Calculated properties

Within r2SCAN+D3(BJ), IBr3 (space group P-1, #2) (at 4 GPa) (remark: doubtful) is found to have an electron band mass of 0.26 mₑ.

Within DFT-PBEsol, In5AlP4Sb2 (space group Pm) is found to have an average volume per atom of 27.4 Å^3/atom.

Within BLYP, PdHf2N (space group Cmcm, #63) (remark: doubtful: it includes the strain energy of another functional's geometry) is found to have a heat of formation of -1.14 eV/atom.

Within DFT-HSE06, Cu5NiRh (space group Cm, #8) is found to have a computed Eg of 0.00 eV.

TaCsAs2O8 (space group C2/m, #12) (biaxial ε∥ = +1%, (010) plane) was studied in DFT-r2SCAN, where its average volume per atom equals 18.2 Å^3/atom.

Within DFT-PBEsol, BSiSbN4 (space group R3, #146) is found to have an electron band mass of 0.68 mₑ.

Within EAM (force field), Cu3PtNi3 (space group R3m, #160) (remark: without LO-TO splitting) is found to have a highest-frequency Γ mode without LO–TO splitting of 292 cm^-1.

Within DD-RSH-CAM, RbBrI6 (space group R-3m, #166) (using the KBrI6 cell parameters) is found to have a computed min. direct gap of 2.553 eV.